First-principles data

r2SCAN meta-GGA run on tetragonal Rh5Sb5V4 (No. 82) finished: magnetic moment = 0.00 Bohr magnetons per atom
r2SCAN meta-GGA run on orthorhombic GaIn2Sn3 (No. 65) finished: d_NN(Ga–Sn) = 2.92 Å, d_NN(In–Sn) = 3.27 Å
r2SCAN meta-GGA run on orthorhombic GaMg2Pd2Sc (No. 26) finished: lightness (L*) = 83, a* value = -1, b* coordinate in CIELAB colour space = 5, C* value in CIELAB color space = 5
r2SCAN+rVV10 run on orthorhombic Ba2InSe5Yb (No. 36) finished: occupation n_5p per Ba atom = 6.0, normalized first moment of the occupied Ba 5p projected density of states about E_F = -12.12 eV, occupation n_5d per Yb atom = 2.0, occupation n_4f per Yb atom = 13.3, normalized first moment of the occupied Yb 4f projected density of states about E_F = -1.50 eV, occupation n_5s per In atom = 1.0
r2SCAN meta-GGA run on orthorhombic Pd2SbSn (No. 51) finished: average Bader charge of Pd = -0.52 e, average Bader charge of Sn = 0.64 e, average Bader charge of Sb = 0.39 e
r2SCAN meta-GGA run on orthorhombic AlGa2Y2 (No. 71) finished: magnetic moment = 0.11 Bohr magnetons per atom
r2SCAN meta-GGA run on monoclinic MgPd2Zn2Zr2 (No. 12) finished: average Bader charge of Mg = 1.53 e, average Bader charge of Zr = 1.49 e, average Bader charge of Pd = -1.80 e, average Bader charge of Zn = -0.45 e
r2SCAN meta-GGA run on orthorhombic Ca2Ir2La (No. 71) finished: interband contribution to ε_2 at 0.5 eV = 31, interband contribution to ε_2 at 0.75 eV = 15, interband contribution to ε_2 at 1 eV = 29, interband contribution to ε_2 at 1.25 eV = 25, interband contribution to ε_2 at 1.5 eV = 17, interband contribution to ε_2 at 2 eV = 18
HSE06 hybrid DFT run on Y2Ni4SbAs3 (P-4m2) finished: theoretical VBM–CBM gap = 0.00 eV
r2SCAN meta-GGA run on tetragonal Al2InRh5Y2 (No. 127) finished: atomic volume = 17.0 Å³ per atom
r2SCAN+rVV10 run on monoclinic Bi2BrS4Sb (No. 12) finished: VB1–VB2 splitting = 1.02 eV
r2SCAN meta-GGA run on monoclinic NbRu2Ta6 (No. 12) finished: ε_1 at 633 nm = -2.7, imaginary part of the relative permittivity at 633 nm = 30